DFT results

Within r²SCAN+SOC, hexagonal La3Sc2Ge3 (space group P63/mcm) is found to have a density of electronic states g(E) within roughly 0.4 eV on either side of the Fermi level of 0.986 states/eV per atom.

tetragonal Sc5Pt4Zn (space group P4/mmm) was studied in r²SCAN, where its density of electronic states g(E) within roughly 0.4 eV on either side of the Fermi level equals 0.568 states/eV per atom.

Within LDA, a neutral Ti-on-Ga antisite in Ti4GaSiC2 (space group P-6m2) (32-atom cell) is found to have a density of electronic states g(E) within roughly 0.4 eV on either side of the Fermi level of 0.505 states/eV per atom.

A neutral Ba vacancy (V_Ba) in tetragonal BaSrMg2Si2 (space group P4mm) (supercell size: 24 atoms) was studied in LDA, where its density of electronic states g(E) within roughly 0.4 eV on either side of the Fermi level equals 0.388 states/eV per atom.